stepped silicon (001)-(2×1) surface, nonrebonded SB edge structure, all other surface sites capped by H, reaction SiH3Cl(g) → SiH2Cl* + H* (dissociative adsorption) at two neighbouring atoms of a step's edge (bare Si and bare Si), lateral cell area of 4.73 nm² by r²SCAN+rVV10 -> change in zero-point energy on adsorption, before reaction 0.02 eV, difference in zero-point energy between the product and the separated reactants (product minus reactants) 0.04 eV
hydroxylated monoclinic HfO2(-111), with 2.3 terminal OH and 2.3 bridging OH per nm², reaction O-H* + HfBr4 → O-HfBr3* + HBr (first ligand exchange), 1.31 nm² cell by r²SCAN+rVV10 -> change in zero-point energy on adsorption, before reaction 0.02 eV
clean (10-10) surface of GaN, etch step Cl2(g) → Cl (on 1 Ga and 1 N) + Cl (on 1 Ga) (Cl2 breaking its Cl-Cl bond), A = 0.99 nm² per surface cell by r²SCAN+rVV10 -> ZPVE correction to the adsorption energy before reaction 0.02 eV, reaction ZPE change, ΔZPE_rxn (product minus separated reactants) 0.03 eV
(101) surface of α-cristobalite SiO2 with a single-silanol density of 4.9 nm⁻², etch step (*O)HfF3 + HCl(g) → *OH + HfClF3(g) (HCl breaking the last Hf-O back bond; once the site has reacted with 2 HF; Hf in place of the reacting Si atom; the site also has a dative bond to *OH), 1.63 nm² slab model by r²SCAN+rVV10 (remark: the reference surface relaxed to a lower form) -> change in zero-point energy upon adsorption, before reaction 0.08 eV, ΔZPE of reaction (isolated reactants to isolated products) 0.09 eV
Si0.5Ge0.5(100)-(2×1), with one H on each dimer atom, etch step (*Si)2(*SiH)GeH + H2O2(g) → (*Si)(*SiH)GeH(OH) + *Si(OH) (H2O2 breaking the Ge-Si back bond), at a site where one Ge atom starts bonded to H at 1.54, Si at 2.40, Si at 2.41, Si at 2.44 Å, 1.22 nm² cell by r²SCAN+rVV10 (remark: one random arrangement of the alloy) -> ZPVE correction to the adsorption energy before reaction 0.03 eV, reaction ZPE change, ΔZPE_rxn (product minus separated reactants) 0.05 eV
β-Si3N4(0001) with 6.0 NH2 and 6.0 NH per nm², reaction N-SiH2(NEt2)* + H → N-SiH2(NEtCHMe)* + H2 (hydrogen abstraction by a radical; following N-H* + SiH2(NEt2)2 → N-SiH2(NEt2)* + HNEt2; the grafted Si is bonded to one NH of the surface), 1.50 nm² cell by r²SCAN+rVV10 -> change in zero-point energy on adsorption, before reaction -0.01 eV, ΔZPE of reaction (separated reactants → separated products) -0.10 eV